DFT results

crystal, symmetry, case, functional, remark, result
O5Os2P, I41/amd, -, DFT (r2SCAN), -, volume 11.7 Å3/atom
FeSbSe, P21/c, "(100)-oriented surface, 11.3 Å thick", hybrid DFT (HSE06), -, computed minimum direct band gap 1.040 eV
Ag4Cu5, I4/mmm, -, DFT (r2SCAN), -, ΔEf 0.10 eV/atom
InAl2P3, Cc, -, hybrid DFT (HSE06), -, computed minimum direct band gap 2.507 eV
AsB2Ge2PSi2, P-4, -, MS2, doubtful: it includes the strain energy of another functional's geometry, mixing enthalpy with respect to P-4 BSiGeAs and P-4 BSiGeP 5.106 meV/atom
Sr7H12Br2, P-6, "neutral Br vacancy (15-fold site), 63-atom cell, from the pure elements", DFT-LDA, doubtful: it includes the strain energy of another functional's geometry, E_f 4.50 eV
Al8MgNi4, C2/m, "neutral magnesium-on-nickel antisite defect, 26-atom cell, chemical potentials of the pure elements", DFT (PBEsol), -, E_f 2.57 eV
Ni3V, Pmmn, "(100)-oriented surface, 4.0 Å thick", DFT (r2SCAN), -, mean nearest-neighbour distance 2.333 angstrom; slab thickness d between the centres of the outermost atoms 2.072 angstrom; closest atom–atom distance 2.325 angstrom
BaGa2Pd5, Immm, -, DFT (r2SCAN), -, DOS near EF (about ±0.4 eV) 0.298 states/eV per atom
PtS12SnTa4, P-1, -, SOGGA, -, DOS near EF (about ±0.4 eV) 0.215 states/eV per atom
AsNNi2SbSr2, P1, -, DFT (r2SCAN), -, volume 20.4 Å3/atom
SrMg6La5, C2/m, "neutral Mg vacancy (next to 6 La, 6 Mg and 2 Sr), 24-atom cell", DFT (r2SCAN), -, largest displacement magnitude among host-lattice atoms 0.200 angstrom
RuRhCo2Ni, Cm, -, WC, doubtful: it includes the strain energy of another functional's geometry, ΔEf 0.11 eV/atom
Ge2N8SiZr3, Imm2, "neutral interstitial silicon, 28-atom cell, chemical potentials of the pure elements", DFT (r2SCAN), "doubtful: the cells may differ in a second way, such as a distortion that only some of them made, so their differences needn't come from the stated change", E_f -1.04 eV
AlBa2Sn3Zn4, P-4m2, "neutral tin-on-zinc antisite defect (site 1 of 3), periodic cell with 30 atoms", DFT (r2SCAN), -, DOS near EF (about ±0.4 eV) 0.263 states/eV per atom
ClSc, R-3m, "2D slab, 1L", r2SCAN+D3(BJ), -, work function φ 4.42 eV
Ca6AuZn5, C2/m, "In substituting for Zn (next to 8 Ca), 1 in 15", DFT (PBEsol), -, cell length a 5.117 angstrom; b lattice parameter 15.36 angstrom; length of lattice vector c 7.214 angstrom; mean distance between the dopant and its 8 nearest neighbours 3.193 angstrom; relative change in volume per atom 0.930 %
LiSe2V, R3m, -, SCAN+rVV10, doubtful: it includes the strain energy of another functional's geometry, ΔEf -1.02 eV/atom
As3B5Sb2, C2, "(100)-oriented surface, 11.7 Å thick", HISS, -, computed minimum direct band gap 0.859 eV
Ba5Ge2Sn, Fmmm, "rubidium dopant on a barium site (14-fold site), 1 out of 20", DFT (PBEsol), -, DOS near EF (about ±0.4 eV) 0.657 states/eV per atom
HgGe2S2, R-3m, "(11-20) surface, 3.6 Å film", hybrid DFT (HSE06), -, EA 4.48 eV
ordered Ga0.25Al0.75As, I-42m, "neutral missing arsenic atom, periodic cell with 32 atoms", WC, "doubtful: the moment doesn't fit the electron count, so bands are partly filled on this k-mesh", net magnetic moment of the simulation cell (spin only) 0.696 μB; highest spin moment of any atom 0.134 μB
AsPt5Y, P4/mmm, "silicon dopant on an arsenic site, 1 out of 4", DFT (r2SCAN), -, cell length a 4.061 angstrom; length of lattice vector c 7.160 angstrom; mean distance between the dopant and its 8 nearest neighbours 2.487 angstrom; relative change in volume per atom -0.907 %
Al6Cu2NiPt, Cm, -, MS0, doubtful: it includes the strain energy of another functional's geometry, ΔEf -0.59 eV/atom